Calculated properties

r2SCAN+rVV10 run on clean Si(001)-(2×1), reaction PH3(g) → PH2* + H* (dissociative adsorption) at facing atoms of two dimer rows (bare Si and bare Si), 2.36 nm² cell (remark: not checked against measurements; a state with two lone dangling bonds may have a lower, spin-polarized form) finished: reaction energy (from the separated reactants to the product) = -2.20 eV
HSE06 on r2SCAN geometries run on interstitial Cs impurity in carbon-doped silicon oxide (SiCOH) with 2 CH3 per 3 Si, charge +1, mean over cells (remark: not checked against measurements; the glass is a bond-switching model) finished: barrier to migrate 10 Å from its lowest site = 0.89 eV
transition-state theory on HSE06-D3(BJ)//r2SCAN+rVV10 run on amorphous Si3N4 surface with 4.3 NH2 nm⁻² and 4.3 NH nm⁻², reaction [C2H2O2]H* + RuO4 → [C2H2O2]ORuO2(OH)* at a full inhibitor layer of acetic acid (bound by AcOH + NH2* → C2H3O2* + NH3; 4.3 per nm²), 1.16 nm² cell, gas at 10 Pa (remark: not checked against measurements; from a constrained structure, not a true saddle; its edge-sharing tetrahedra may be unusually reactive; one patch of a glass that a learned potential made; the slab has a lower form; with estimated vibrations) finished: Arrhenius activation energy of the reaction from the adsorbed state (250 °C) = 0.86 eV, log10 of the rate constant of the reaction from the adsorbed state in s⁻¹ (250 °C) = 3.1, log10 of the reverse rate constant in s⁻¹ (250 °C) = -7.5, log10 of the reaction probability per collision (250 °C) = -7.1
DFT-r2SCAN run on InGaZnO4 (IGZO) [#10], Si dopant on a Ga site paired with a missing Ga atom, Ga and Zn ordered in rows, charge -2, C1 symmetry, local vibrational mode: the 4th highest of 4, mainly a stretch of O-Si (remark: its lab check passed, but had no case like this) finished: isotope shift of the harmonic wavenumber (³⁰Si in place of ²⁸Si at the defect's Si) = -8.2 cm-1, isotope shift of the harmonic wavenumber (¹⁸O in place of ¹⁶O at an O 1.68 Å from the defect's Si) = -25.5 cm-1
transition-state theory on optB88-vdW//r2SCAN+rVV10 run on a-SiO2 with an OH site density of 4.1 sites/nm², reaction [C7H17NO2Si]H* + MoCl5 → [C7H17NO2Si]MoCl4* + HCl at a full inhibitor layer of (3-aminopropyl)triethoxysilane (bound by APTES + H* → SiC7H18NO2* + C2H6O; 1.4 per nm²), 1.45 nm² cell, gas at 10 Pa (remark: not checked against measurements; an unconfirmed saddle; one patch of a glass that a learned potential made; the separated products may be too high; the slab has a lower form; with estimated vibrations) finished: log10 of the net rate per site in s⁻¹, ignoring competing reactions (250 °C) = 3.3, log10 of the net rate per site in s⁻¹, ignoring competing reactions (400 °C) = 2.6, log10 of the net rate per site in s⁻¹, ignoring competing reactions (550 °C) = 2.1
B3LYP-D4/C-PCM run on second transition state in the aqueous cleavage of the Si-Si bond of SiH2(SiH3)-SiH3 (a cluster model of silicon) by HF with acetic acid, 3 further explicit waters, etchant at 1 mol/L, its parts already together, associative path; at this point: Si-Si breaks and H transfer finished: Si-Si distance (bond to the leaving group) = 3.204 Å, magnitude of the imaginary frequency = 694 cm-1
transition-state theory on ωB97M-V//PBE0-D3(BJ) run on gas-phase reaction Al(NEtMe)3 + NH3 → Al(NH2)(NEtMe)2 + HNEtMe (remark: not checked against measurements; the saddle lies below the separated products; the reactants first form a complex; the barrier from the reactants' complex may be much higher) finished: log10 of the rate per molecule in s⁻¹ under 100 Pa of the co-reactant (200 °C) = 5.0, log10 of the rate per molecule in s⁻¹ under 100 Pa of the co-reactant (300 °C) = 4.5, log10 of the rate per molecule in s⁻¹ under 100 Pa of the co-reactant (400 °C) = 4.1
r2SCAN on r2SCAN+rVV10 geometries run on organosilicate glass (SiCOH) with two methyl groups to three Si (modelled as Si27C18O45H54), one Cl2 molecule, at one cell's bottleneck, centred 1.74 Å from the nearest atom of the undisturbed glass, closest contact Cl to H 2.47 Å (remark: not checked against measurements; the glass is a bond-switching model; for the intact gas, which may also react with the glass; what the saddle joins is unconfirmed; a lower path may be missing; the top is approximate, as no saddle converged) finished: barrier to permeation (highest point of the easiest path through the glass, relative to the free gas) = 0.71 eV, barrier to diffusion (highest point of the easiest path through the glass, relative to the lowest site) = 0.85 eV
rev-vdW-DF2 run on reaction Ta(N(CH3)2)5(NH2)* → Ta(N(CH3)2)5* + NH2* on N-terminated ε-TaN(10-11) (remark: this method puts whole depositions too far uphill) finished: reaction energy (each species adsorbed separately) = -1.32 eV
a collision-limit estimate on r2SCAN-D4//PBE0-D3(BJ) run on gas-phase reaction P(SiH3)Cl2 → PCl2 + SiH3 (remark: not checked against measurements) finished: log10 of an upper bound on the high-pressure rate constant in s⁻¹ (200 °C) = -7.3, log10 of an upper bound on the high-pressure rate constant in s⁻¹ (300 °C) = -2.9, log10 of an upper bound on the high-pressure rate constant in s⁻¹ (400 °C) = 0.1
scalar-relativistic LDA run on isolated neutral H–Rb diatomic system, lowest electronic state found, relative to the separate atoms (remark: not checked against measurements) finished: interaction energy (0.6 Å apart) = 62.08 eV, interaction energy (0.7 Å apart) = 38.76 eV, interaction energy (0.8 Å apart) = 25.10 eV, interaction energy (0.9 Å apart) = 16.73 eV, interaction energy (1 Å apart) = 11.33 eV, interaction energy (1.1 Å apart) = 7.623 eV
DFT-r2SCAN run on interstitial chlorine in amorphous indium gallium zinc oxide (In:Ga:Zn = 1:3:6), charge -1, as a chloride ion, with Cl bonded to Zn at 2.36 Å, Zn at 2.51 Å (remark: a learned potential made the glass) finished: highest harmonic wavenumber of the defect's atoms, with the host held = 225 cm-1, Bader charge of that Cl = -0.69 e
scalar-relativistic r2SCAN run on isolated neutral H–Ne diatomic system, lowest electronic state found, relative to the separate atoms (remark: not checked against measurements) finished: interaction energy (0.05 Å apart) = 2137.3 eV, interaction energy (0.07 Å apart) = 1381.1 eV, interaction energy (0.1 Å apart) = 842.6 eV, interaction energy (0.125 Å apart) = 603.6 eV, interaction energy (0.15 Å apart) = 450.0 eV, interaction energy (0.2 Å apart) = 267.8 eV
DD-PBE0 run on two H at a single O vacancy site in amorphous In Ga Zn oxide with In, Ga and Zn in the atomic ratio 1:1:2, mean over sites, Fermi level at the conduction band minimum, against ½O2 and ½H2 (remark: a learned potential made the glass; not checked against measurements) finished: formation energy (charge +2) = 3.67 eV, formation energy (charge 0) = 3.54 eV
transition-state theory on RPBE with r2SCAN+rVV10's prefactor run on single Mo adatom on W(110) with Al in a quarter of its top layer (remark: not checked against measurements; the added element's arrangement is assumed) finished: rate per path of hopping in the easiest direction (25 °C) = 1.7e-13 s⁻¹, rate per path of hopping in the easiest direction (100 °C) = 2.2e-08 s⁻¹, rate per path of hopping in the easiest direction (250 °C) = 0.014 s⁻¹, rate per path of hopping in the easiest direction (400 °C) = 23 s⁻¹
r2SCAN+rVV10 run on bare GaN(11-20), reaction SiH4(g) → SiH3* + H* (dissociative adsorption; SiH3 goes to the N atom and H to the Ga atom) at two bonded surface atoms (bare Ga and bare N), 1.14 nm² cell (remark: not checked against measurements) finished: adsorption energy before reaction (negative if bound) = -0.70 eV, reaction energy (from the separated reactants to the product) = -1.91 eV
r2SCAN+rVV10 with HSE06 band edges run on InAs (indium(III) arsenide), Ge dopant on an As site, in the growth that favours it most, with chemical potentials relative to the elements of 0 eV for Ge and -0.72 eV for As (remark: not checked against measurements) finished: formation energy with Fermi level at valence band top (charge 0) = 0.93 eV, formation energy with Fermi level at valence band top (charge -1) = 1.04 eV, formation energy with Fermi level in mid gap = 0.83 eV
scalar-relativistic PBE0 run on isolated neutral He–Rh diatomic system, lowest electronic state found, relative to the separate atoms (remark: not checked against measurements) finished: interaction energy (0.7 Å apart) = 65.56 eV, interaction energy (0.8 Å apart) = 39.19 eV, interaction energy (0.9 Å apart) = 23.65 eV, interaction energy (1 Å apart) = 14.23 eV, interaction energy (1.1 Å apart) = 8.494 eV, interaction energy (1.2 Å apart) = 5.029 eV
DFT-r2SCAN run on fluorine at the coincidence interface of rhodium (111) with silicon-terminated 3C-SiC(111), substituting on the most open Rh site, one solute atom per 0.75 nm², matched at 4:3 surface cells, rotated by 30°, SiC strained by 0.7% and 0.7% (remark: not checked against measurements; an idealized interface, with no sites tried inside the SiC) finished: segregation energy from a substitutional site in bulk Rh (negative if bound) = -2.29 eV
rev-vdW-DF2//r2SCAN+rVV10 run on SiH4 adsorbed on fluorinated α-Al2O3(1-102) with 8.2 terminal F and 8.2 bridging F per nm², coverage 0.82 per nm², intact (remark: not checked against measurements; the surface is metastable, as it has a lower form) finished: adsorption energy (negative if bound) = -0.18 eV
r2SCAN+rVV10//rev-vdW-DF2 run on decomposition of surface-bound COOH to surface-bound CO2 and hydrogen adatom on Cu(111) (remark: the same calculation in rev-vdW-DF2 missed its lab check) finished: activation barrier from the adsorbed reactant = 1.32 eV
optB88-vdW//r2SCAN+rVV10 run on a-HfO2 with an OH site density of 6.7 sites/nm², reaction [C5H13O2Si]* + HfCp(NMe2)3 → NMe2* + [C5H13O2Si]Hf(C5H5)(NMe2)2* (HfCp(NMe2)3 = (cyclopentadienyl)tris(dimethylamido)hafnium) at a full inhibitor layer of trimethoxy(propyl)silane (bound by Si(nPr)(OMe)3 + H* → SiC5H13O2* + CH4O; 2.5 per nm²), 1.19 nm² cell (remark: not checked against measurements; from a constrained structure, not a true saddle; one patch of a glass that a learned potential made) finished: transition-state energy (relative to the separated reactants) = 2.23 eV, activation barrier (from the adsorbed state) = 3.16 eV
RPBE//rev-vdW-DF2 run on dissociation of adsorbed BH2OC(CH3)(CHC(CH3)(O)) into adsorbed BHOC(CH3)(CHC(CH3)(O)) and an adsorbed H atom on the (321) surface of Mo finished: activation barrier from the adsorbed reactant = 0.34 eV, energy of the transition state relative to the gas-phase reactant = -1.49 eV
LAK on r2SCAN geometries run on amorphous multicomponent oxide with In, Ga and Zn cations in a mole ratio of 2:1:2, Zn atom (bonded to 4 O; to 5 O without the defect; 2.87 Å from the defect) at interstitial H (charge +1; as a hydroxyl; nearest metals Ga at 2.3 Å, Zn at 2.5 Å, In at 2.5 Å, Ga at 2.6 Å and Zn at 2.9 Å) (remark: such values missed their lab check; a learned potential made the glass) finished: quadrupole coupling C_Q of ⁶⁷Zn = 21.9 MHz
DFT-PBEsol run on β-silicon carbide, B interstitial defect, charge +3 finished: distance from B to C (the 4 nearest C) = 1.75 Å, stretching force constant between B and C (the 4 nearest C) = 1.8 eV/Å², distance from B to Si (the 6 nearest Si) = 2.30 Å, stretching force constant between B and Si (the 6 nearest Si) = 5.5 eV/Å²
PBE0-D3(BJ)//ωB97X-D3(BJ) run on the gas-phase dissociative electron attachment e⁻ + pyrazole → C3H3N2 (SMILES C1=C[N]N=C1) + H⁻ (remark: not checked against measurements) finished: thermochemical threshold energy at 0 K = 4.04 eV
B2GP-PLYP-D3(BJ)//ωB97X-D3(BJ) run on gas-phase electron–SiFBr collision process yielding the SiBr⁺ fragment ion, a neutral F atom and 2 free electrons (remark: not checked against measurements) finished: thermochemical threshold energy at 0 K = 13.43 eV
optB88-vdW//rev-vdW-DF2 run on Co2B [I4/mcm] (remark: not checked against measurements) finished: formation energy = -0.20 eV per atom
PBEsol with a finer k-mesh on r2SCAN+rVV10 geometries run on polar orthorhombic HfO2(001) thin film (space group Pca2_1) with cobalt-terminated CoSi2(001) top and bottom electrodes shorted together, 8 cation planes thick, fluorite-type CoSi2 strained to fit the film, abrupt single-domain model, polarization counted from cubic fluorite (remark: the same calculation in r2SCAN+rVV10 missed its lab check; the electrode is strained by up to 5.6%; includes any change in the interface's bonding) finished: change in the electron barrier on polarization switching (pointing away from the electrode minus toward it) = -1.11 eV
ωB97M-V//ωB97X-D3(BJ) run on dissociative electron capture by gaseous Nb(O)H3 to give Nb(O)H2⁻ and atomic hydrogen (remark: not checked against measurements) finished: thermochemical threshold energy at 0 K = 1.37 eV
DFT-r2SCAN run on interstitial H in amorphous In-Ga oxide (In:Ga = 3:1), 180-atom sample no. 7 (remark: a learned potential made the glass; not checked against measurements) finished: mean energy over all O sites, relative to the most stable form found (charge +1) = 0.77 eV, standard deviation of the energy over all O sites (charge +1) = 0.38 eV
scalar-relativistic r2SCAN run on isolated neutral Ti–As diatomic system, lowest electronic state found, head-on collision, by centre-of-mass energy (remark: not checked against measurements) finished: distance of closest approach (at 300 eV) = 0.770 Å, distance of closest approach (at 1000 eV) = 0.535 Å, distance of closest approach (at 3000 eV) = 0.3734 Å